Calculated properties

1. orthorhombic Cd1 Cu2 S2 Si1 Te2 [Fmm2]: HSE06 + spin-orbit coupling intrinsic carrier concentration at 600 K 5.2e+14 per cm³, intrinsic carrier concentration at 900 K 4.9e+16 per cm³
2. tetragonal Hg4 Mg1 Te5 [I-4m2]: HSE06 + spin-orbit coupling intrinsic carrier concentration at 300 K 1.8e+16 per cm³, intrinsic carrier concentration at 600 K 4.9e+17 per cm³, intrinsic carrier concentration at 900 K 2.1e+18 per cm³
3. monoclinic Cd1 Cu2 Se3 Si1 Te1 [Cm]: r²SCAN + spin-orbit coupling (remark: The undoped crystal's own electrons and holes change the coefficient by 10 μV/K or more up to 10¹⁸ per cm³ at 600 K and up to 10¹⁹ at 900 K, and the second set's often at heavier doping and lower temperature too. Those values, of which some even have their sign reversed, hang on the gap, and on giving electrons and holes the same relaxation time. r2SCAN usually makes a gap too narrow. HSE06 gives these bands a gap of 1.28 eV) intrinsic carrier concentration at 600 K 3.5e+16 per cm³, intrinsic carrier concentration at 900 K 6.7e+17 per cm³
4. stibnite Sb2S3: HSE06 + spin-orbit coupling intrinsic carrier concentration at 900 K 2.6e+15 per cm³